Simulation summary

| compound | case | functional | remark | nuclear quadrupole coupling constant C_Q of ⁷¹Ga [MHz] |
|---|---|---|---|---|
| amorphous Ga2O3 | Ga atom (bonded to 4 O; 3.40 Å from the defect) at interstitial H (charge -1; as a hydroxyl; nearest metals Ga at 2.4 Å, Ga at 2.5 Å, Ga at 2.8 Å, Ga at 3.0 Å and Ga at 3.0 Å) | HSE06 on r2SCAN geometries | such values missed their lab check; a learned potential made the glass; metals trap two of the electrons; includes a lasting rearrangement of the glass | -20.9 |